First-principles data

HSE06 run on baddeleyite (ZrO2), gallium-on-zirconium substitution neighboring a lanthanum-on-zirconium substitution, most stable configuration of each charge state (remark: not checked against measurements) finished: lowest eigenvalue of the elastic dipole tensor in charge state -2, with the Fermi level at the VBM (positive for lattice expansion) = 4.5 eV, elastic dipole tensor, middle principal component, q = -2, EF at VBM, positive if the defect expands the lattice = 10.4 eV, elastic dipole tensor, max. principal value (q = -2, EF at VBM, > 0 for expansion) = 26.2 eV
r²SCAN run on α-quartz SiO2 (space group P3_221), carbon-on-silicon substitution neighboring a nitrogen-on-oxygen substitution, most stable configuration of each charge state (remark: the supercell may bias an open shell's anisotropy; not checked against measurements) finished: P_min (q = 0), lowest principal value of the elastic dipole tensor Pij (P > 0 for expansion) = -8.2 eV, middle principal value of the elastic dipole tensor Pij at q = 0 (positive = expands the crystal) = -7.0 eV, largest principal value of the elastic dipole tensor in charge state 0 (positive for lattice expansion) = -2.4 eV
r²SCAN run on diamond (C), aluminum at a substitutional site neighboring germanium at a substitutional site, most stable configuration of each charge state (remark: the pair may not be bound) finished: P_min (q = 0), lowest principal value of the elastic dipole tensor Pij (P > 0 for expansion) = 32.7 eV, middle principal value of the elastic dipole tensor Pij at q = 0 (positive = expands the crystal) = 66.3 eV, largest principal value of the elastic dipole tensor in charge state 0 (positive for lattice expansion) = 66.3 eV
DD-r2SCAN run on 3C-SiC (space group F-43m), Al on Si's site next to C on Si's site, in its lowest form at each charge (remark: not checked against measurements) finished: lowest eigenvalue of the elastic dipole tensor in charge state -1, with the Fermi level at the VBM (positive for lattice expansion) = -9.6 eV, elastic dipole tensor, middle principal component, q = -1, EF at VBM, positive if the defect expands the lattice = -8.9 eV, elastic dipole tensor, max. principal value (q = -1, EF at VBM, > 0 for expansion) = -7.5 eV
HSEsol run on α-Al2O3 (space group R-3c), Mg on Al's site next to Y on Al's site, in its lowest form at each charge (remark: the supercell may bias an open shell's anisotropy; not checked against measurements) finished: lowest eigenvalue of the elastic dipole tensor in charge state +1, with the Fermi level at the VBM (positive for lattice expansion) = 26.3 eV, elastic dipole tensor, middle principal component, q = +1, EF at VBM, positive if the defect expands the lattice = 29.3 eV, elastic dipole tensor, max. principal value (q = +1, EF at VBM, > 0 for expansion) = 35.4 eV
HSE06 run on HfSiO4 (space group I4_1/amd), nitrogen-on-oxygen substitution neighboring a titanium-on-hafnium substitution, most stable configuration of each charge state (remark: the supercell may bias an open shell's anisotropy; not checked against measurements) finished: P_min (q = 0), lowest principal value of the elastic dipole tensor Pij (P > 0 for expansion) = -8.8 eV, middle principal value of the elastic dipole tensor Pij at q = 0 (positive = expands the crystal) = -6.4 eV, largest principal value of the elastic dipole tensor in charge state 0 (positive for lattice expansion) = -3.4 eV
HSE06 run on zircon-type ZrSiO4, lanthanum-on-zirconium substitution neighboring a vacancy on the oxygen sublattice, most stable configuration of each charge state (remark: the supercell may bias an open shell's anisotropy; not checked against measurements) finished: lowest eigenvalue of the elastic dipole tensor in charge state -2, with the Fermi level at the VBM (positive for lattice expansion) = 15.1 eV, elastic dipole tensor, middle principal component, q = -2, EF at VBM, positive if the defect expands the lattice = 22.7 eV, elastic dipole tensor, max. principal value (q = -2, EF at VBM, > 0 for expansion) = 29.2 eV
r²SCAN run on diamond cubic Si (space group Fd-3m), As on Si's site next to S on Si's site, in its lowest form at each charge finished: lowest eigenvalue of the elastic dipole tensor in charge state +1, with the Fermi level at the VBM (positive for lattice expansion) = -3.4 eV, elastic dipole tensor, middle principal component, q = +1, EF at VBM, positive if the defect expands the lattice = -3.4 eV, elastic dipole tensor, max. principal value (q = +1, EF at VBM, > 0 for expansion) = 13.4 eV